an isolated pair of neutral Si and Cr atoms, lowest electronic state found, head-on collision, by centre-of-mass energy by scalar-relativistic r2SCAN (remark: not checked against measurements) → r$_{min}$(E = 1 eV) 1.711 Å, r$_{min}$(E = 3 eV) 1.596 Å, r$_{min}$(E = 10 eV) 1.388 Å, r$_{min}$(E = 30 eV) 1.158 Å, r$_{min}$(E = 100 eV) 0.908 Å, r$_{min}$(E = 300 eV) 0.674 Å
pair of neutral Au and Bi atoms in vacuum, energies in the center-of-mass system, collision at zero impact parameter, lowest state found by scalar-relativistic PBE0 (remark: not checked against measurements; lacks spin-orbit coupling, which matters here) → r$_{min}$(E = 1 eV) 2.070 Å, r$_{min}$(E = 3 eV) 1.980 Å, r$_{min}$(E = 10 eV) 1.807 Å, r$_{min}$(E = 30 eV) 1.593 Å, r$_{min}$(E = 100 eV) 1.327 Å
an isolated pair of neutral Be and Rh atoms, lowest electronic state found, head-on collision, by centre-of-mass energy by scalar-relativistic r2SCAN (remark: not checked against measurements) → r$_{min}$(E = 1 eV) 1.410 Å, r$_{min}$(E = 3 eV) 1.335 Å, r$_{min}$(E = 10 eV) 1.177 Å, r$_{min}$(E = 30 eV) 0.978 Å, r$_{min}$(E = 100 eV) 0.751 Å, r$_{min}$(E = 300 eV) 0.544 Å
pair of neutral N and Tl atoms in vacuum, energies in the center-of-mass system, collision at zero impact parameter, lowest state found by scalar-relativistic PBE0 (remark: not checked against measurements) → r$_{min}$(E = 300 eV) 0.693 Å, r$_{min}$(E = 1000 eV) 0.483 Å, r$_{min}$(E = 3000 eV) 0.3228 Å